Calculations on LiAgGa2Te4 (space group I-4) (+3.6% uniaxial strain along [110], other dimensions held) with r²SCAN yield an energy relative to the unstrained cell of 6.935 meV/atom and a uniaxial stress, positive in tension of 1.971 GPa.